[LDA] rhombohedral Au3K3Sb2 (R-3m), Mg on the Au site, 1 out of 12 (remark: doubtful: it includes the strain energy of another functional's geometry): substitution energy = -0.26 eV